{"compound": "gas-phase protolysis Rh(MeCp)(chd) + HCl → Rh(chd)Cl + MeCpH", "system": "MeCpH: 1-methylcyclopentadiene, chd: 1,3-cyclohexadiene", "method": "transition-state theory with Eckart tunneling on ωB97M-V//ωB97X-D3(BJ)", "remark": "this method missed its lab check on rates", "log10 of the reaction probability per collision (100 °C, high-pressure limit)": -17.2, "log10 of the reaction probability per collision (200 °C, high-pressure limit)": -14.5, "log10 of the reaction probability per collision (300 °C, high-pressure limit)": -12.8, "log10 of the reaction probability per collision (400 °C, high-pressure limit)": -11.5}
{"compound": "OH⁻-mediated Si–N bond breaking in the Si(NH2)2(OH)-NH2 cluster model of silicon nitride in water", "system": "3 further explicit waters, etchant at 1 mol/L, associative path", "method": "ωB97M-V/SMD//B3LYP-D4", "remark": "this method missed its lab check", "Gibbs energy of the reactant complex relative to the separated reactants (25 °C) [kJ/mol]": 7.8, "Gibbs energy of the first transition state relative to the separated reactants (Si-O forms and H transfer, 25 °C) [kJ/mol]": 64.1, "Gibbs energy of the first intermediate relative to the separated reactants (adduct, 25 °C) [kJ/mol]": 31.4, "Gibbs energy of the second transition state relative to the separated reactants (H transfer, 25 °C) [kJ/mol]": 42.6, "Gibbs energy of the second intermediate relative to the separated reactants (adduct, 25 °C) [kJ/mol]": 17.0, "Gibbs energy of the third transition state relative to the separated reactants (Si-N breaks, 25 °C) [kJ/mol]": 17.8}
{"compound": "HfO2/nitrided SiO2/Si(001)", "system": "O atom (bonded to 2 Si at 1.62 to 1.72 Å with an angle of 151°; 1.7 Å from the defect's centre; 0.2 Å into the amorphous SiO2 from the Si/SiO2 interface at the channel's upper face) at a Si dangling bond (backed by two Si and one O) (charge -1; at the Si/SiO2 interface at the channel's upper face) in a stack", "method": "PBEsol ΔSCF on HSE06 geometries", "remark": "atoms' shifts narrowly missed their lab check; one small model of the interface", "core-level O 1s binding-energy shift (relative to the mean line inside the amorphous SiO2 on the channel's upper face without the defect) [eV]": -1.71, "initial-state part of the O 1s shift (relative to the mean line inside the amorphous SiO2 on the channel's upper face without the defect) [eV]": -0.61, "final-state (screening) part of the O 1s shift (relative to the mean line inside the amorphous SiO2 on the channel's upper face without the defect) [eV]": -1.10}
{"compound": "SiF3 adsorbate on NbSi2(10-12), Si-terminated", "method": "rev-vdW-DF2", "net Bader charge on the adsorbate [e]": -0.40, "work function change on adsorption (one adsorbate per 1.53 nm²) [eV]": 0.58, "highest harmonic wavenumber of the adsorbate [cm-1]": 839}
{"compound": "dissociative electron capture by gaseous IrO2F2 to give IrOF2⁻ and atomic oxygen", "method": "B2GP-PLYP-D3(BJ)//ωB97X-D3(BJ)", "remark": "not checked against measurements; spin-contaminated", "thermochemical threshold energy at 0 K [eV]": 0.30}
{"compound": "bare anatase TiO2(101)", "system": "F atom (bonded to Ti of the surface) of reacted MoF6 (split into F5Mo (on O and Ti) and F (on Ti)), coverage 0.86 per nm²", "method": "r2SCAN on r2SCAN+rVV10 geometries", "remark": "other products may be lower", "Bader charge of F (ground state) [e]": -0.62, "Bader charge of F (with the core hole, counting its charge) [e]": 0.04, "adsorbate's gain of Bader electrons with the core hole (which overstates the charge transfer)": 0.25}
{"compound": "gas-phase dissociative electron attachment e⁻ + AlMe(OtBu) → Al(OtBu) + CH3⁻", "method": "PBE0-D3(BJ)//ωB97X-D3(BJ)", "remark": "not checked against measurements", "thermochemical threshold energy at 0 K [eV]": 1.53}
{"compound": "otherwise clean Si0.5Ge0.5(001)-2×1, strained to the lattice of Si (−2.0%)", "system": "reaction BH* → B* + H* (decomposition of an adsorbed fragment; the group's H moves to a surface Si atom that is two bonds from its site) bridging the two atoms of one dimer (Si and Si), 2.36 nm² cell", "method": "r2SCAN+rVV10", "remark": "not checked against measurements; one random arrangement of the alloy", "reaction energy [eV]": 0.59, "reaction energy (to the product, at the best site found) [eV]": 0.45}
{"compound": "m-zirconia", "system": "substitutional Cd impurity at the Zr site, with the pure elements as reservoirs", "method": "HSE06", "remark": "a hybrid suits this metal reservoir poorly; not checked against measurements", "formation energy with Fermi level in mid gap [eV]": 8.48, "most stable charge with Fermi level in mid gap [e]": -2, "formation energy with Fermi level at valence band top (charge 0) [eV]": 11.16, "formation energy with Fermi level at valence band top (charge -2) [eV]": 13.74}
{"compound": "*CH2CHCCH2O + *O → *CHCHCCH2O + *OH on Ru(10-15)", "method": "rev-vdW-DF2", "C-H distance in the transition state (breaking bond) [Å]": 1.37, "H-O distance in the transition state (forming bond) [Å]": 1.27, "magnitude of the transition state's imaginary frequency (rigid slab) [cm-1]": 1403, "net Bader charge on the adsorbate in the transition state [e]": -1.78, "zero-point correction to the forward barrier [eV]": -0.16}
{"compound": "single Ir adatom at a B-type step on Ir(111) with 50% Ag in the edge row, at every other site", "method": "transition-state theory on PBEsol with r2SCAN+rVV10's prefactor", "remark": "the same calculation in r2SCAN+rVV10 missed its lab check on barriers; the adatom is metastable, as it's lower once it enters or rearranges the surface; the added element's arrangement is assumed", "rate per path of hopping on the terrace (25 °C) [s⁻¹]": 18000, "rate per path of hopping on the terrace (100 °C) [s⁻¹]": 790000, "rate per path of hopping on the terrace (250 °C) [s⁻¹]": 5.8e+07, "rate per path of hopping on the terrace (400 °C) [s⁻¹]": 6.2e+08}
{"compound": "Hf0.5Zr0.5O2 in the orthorhombic Pbcn structure with 12.5% In and 12.5% Ta substitution on the cation sublattice", "system": "stress-free, one quasi-random Hf12Zr12In4Ta4O64 cell", "method": "r²SCAN", "remark": "not checked against measurements", "shortest edge of the pseudocubic cell [Å]": 4.915, "middle edge of the pseudocubic cell [Å]": 5.226, "longest edge of the pseudocubic cell [Å]": 5.750}
{"compound": "4H-silicon carbide", "system": "substitutional B impurity at the Si site adjacent to H at an interstitial site, 4H polytype, charge -1, spin 1/2, on the hexagonal site of Si, about C3v symmetry, nucleus: Si with 4 C at 1.88 to 1.89 Å, 4.77 Å from the atom with the most spin, mean of 3 alike", "method": "r2SCAN on HSE06 geometries", "net spin on the atom (in its Voronoi cell) [electrons]": 0.002}
{"compound": "methylated amorphous SiO2 with 2.8 × 10¹⁴ Si-CH3/cm² and 1.4 × 10¹⁴ OH/cm² (SiOCH model)", "system": "SnCl4 adsorbed, 1.45 nm² cell", "method": "ωB97M-V//r2SCAN+rVV10", "remark": "not checked against measurements; one patch of a glass that a learned potential made; the slab may have a lower form", "molecular adsorption energy (negative if bound) [eV]": -0.61}
{"compound": "the gas-phase dissociation SnF4(OH2) → SnF3(OH2) + F", "method": "r2SCAN-D4//ωB97X-D3(BJ)", "remark": "not checked against measurements", "bond dissociation energy at 0 K [eV]": 4.66}
{"compound": "OH- and NH-covered beta-phase Si3N4(0001) (6.0 and 6.0 per nm², respectively)", "system": "surface N atom (bonded to 3 Si; 2.8 Å below the surface's top heavy atom; one of 12 alike)", "method": "r2SCAN+rVV10", "remark": "the surface is metastable, as it has a lower form", "shortest bond length N-Si [Å]": 1.73, "longest bond length N-Si [Å]": 1.74}
{"compound": "m-HfO2 (P21/c) with 25 cat.% Zr filling consecutive cation layers one by one along the polar phase's a axis", "system": "stress-free, Hf24Zr8O64 cell", "method": "PBEsol", "remark": "not checked against measurements", "mean optical permittivity": 5.04}
{"compound": "the gas-phase dissociative ionization e⁻ + TiCpCl3 → TiCpCl2 + Cl⁺ + 2 e⁻", "method": "B2GP-PLYP-D3(BJ)//ωB97X-D3(BJ)", "remark": "not checked against measurements", "thermochemical threshold energy at 0 K [eV]": 16.73}
{"compound": "amorphous Si2N2O", "system": "one Ar atom, at one cell's lowest site, centred 2.65 Å from the nearest atom of the undisturbed glass, closest contact Ar to N 2.79 Å", "method": "r2SCAN on r2SCAN+rVV10 geometries", "remark": "not checked against measurements; a learned potential made the glass; bonds of the glass change; counted from a lower form of the glass", "solution energy (from the free gas, negative if bound) [eV]": 0.57}
{"compound": "Se-site Si in free-standing 2H-MoSe2 single layer", "method": "rev-vdW-DF2", "remark": "not checked against measurements", "formation energy when neutral (from diamond-structure Si and solid Se) [eV]": 2.70}
{"compound": "amorphous In-Ga-Zn oxide (In:Ga:Zn = 1:2:1)", "system": "O atom (bonded to 3 Ga; 3.01 Å from the defect) at interstitial H (charge -1; as H on metal; nearest metals Zn at 1.7 Å, Ga at 1.9 Å, Ga at 2.5 Å, Ga at 2.8 Å and Zn at 3.1 Å)", "method": "HSE06 on r2SCAN geometries", "remark": "such values missed their lab check; a learned potential made the glass; usually not the lowest form at this charge; includes a lasting rearrangement of the glass", "quadrupole coupling C_Q of ¹⁷O [MHz]": 5.99}
{"compound": "oxygen interstitial (O_i) in amorphous In-Ga oxide with In:Ga = 1:2", "system": "at a site where it rests at charge 0 as a peroxide ion, with O bonded to Ga at 1.90 Å, Ga at 1.97 Å, and O bonded to In at 2.15 Å, In at 2.26 Å, Fermi level at the conduction band minimum, against ½O2", "method": "DD-PBE0", "remark": "a learned potential made the glass; not checked against measurements, and a related check on crystals missed; a single hole may be bound too weakly; one site in one model", "formation energy (charge -1) [eV]": -0.17}
{"compound": "amorphous mixed oxide of indium, gallium and zinc in the atomic proportions 2:3:1", "system": "Ga atom (neighbours O at 1.83, 1.83 and 1.94 Å; nearest metal Ga at 2.75 Å; 1.85 Å from the defect) with the most spin in its sphere at an O vacancy (charge +1; the missing O was bonded to 2 Ga and 1 Zn; nearest metals Ga at 1.8 Å, Ga at 1.8 Å, Zn at 2.7 Å, Ga at 3.5 Å and Zn at 3.5 Å)", "method": "LAK on r2SCAN geometries", "remark": "a learned potential made the glass; this form is never the stable one in HSE06", "net s spin on the atom (in its PAW sphere) [electrons]": 0.044, "net p spin on the atom (in its PAW sphere) [electrons]": 0.086, "net d spin on the atom (in its PAW sphere) [electrons]": 0.015}
{"compound": "amorphous mixed oxide of indium, gallium and zinc in the atomic proportions 5:1:3", "system": "In atom (neighbours O at 2.15, 2.17, 2.30, 2.32 and 2.45 Å; nearest metal Zn at 3.15 Å; 2.11 Å from the defect) with the most spin in its sphere at an O vacancy (charge +1; the missing O was bonded to 2 In, 1 Ga and 1 Zn; nearest metals In at 2.1 Å, Zn at 2.3 Å, In at 2.6 Å, In at 3.2 Å and Ga at 3.2 Å)", "method": "LAK on r2SCAN geometries", "remark": "a learned potential made the glass; it may ionize in a larger cell; this form is never the stable one in HSE06", "net s spin on the atom (in its PAW sphere) [electrons]": 0.142, "net p spin on the atom (in its PAW sphere) [electrons]": 0.078, "net d spin on the atom (in its PAW sphere) [electrons]": -0.002}